Calculated properties

Cd3ZnPt4Ba4 [Imm2] | DFT-PBEsol | E_form: -0.5 eV/atom
Sn2Si3 [Imm2] | r2SCAN+rVV10 | DOS near EF (about ±0.4 eV): 0.070 states/eV per atom